With r2SCAN, we obtain for rhombohedral ScMg$_{2}$BiO$_{6}$ (No. 146) a root-mean-square displacement of bismuth along the c axis at 298 K of 0.056 Å, a root mean square atomic displacement (Bi, ⊥ c, 298 K) of 0.054 Å, a root-mean-square displacement of magnesium along the c axis at 298 K of 0.076 Å, a root mean square atomic displacement (Mg, ⊥ c, 298 K) of 0.070 Å, a root-mean-square displacement of scandium along the c axis at 298 K of 0.065 Å and a root mean square atomic displacement (Sc, ⊥ c, 298 K) of 0.063 Å.

With HSE06, we obtain for CuGaI4 (I-4) a high-frequency dielectric constant of 4.52, a refr. index of 2.13, a birefringence Δn of 0.077, a below-gap reflectance of 0.130 and an α$_{e}$ of 27.2 Å³ per formula unit.

Calculations on n-type carriers in tetragonal ScAgCaF$_{6}$ (No. 102) with r2SCAN+SOC yield a thermopower S with 1e+18 carriers/cm³ at 900 K of -587 uV/K, a thermopower S with 1e+19 carriers/cm³ at 900 K of -389 uV/K, a thermopower S with 1e+20 carriers/cm³ at 900 K of -200 uV/K and a thermopower S with 1e+21 carriers/cm³ at 900 K of -57 uV/K.

With r2SCAN+rVV10, we obtain for monoclinic Mg$_{2}$Ba$_{3}$As$_{4}$ (No. 12) (calculated at 300 K) a cutoff frequency for 50% of the phonon heat transport in 100 nm grains of 55 cm-1 and a cutoff frequency for 90% of the phonon heat transport in 100 nm grains of 109 cm-1.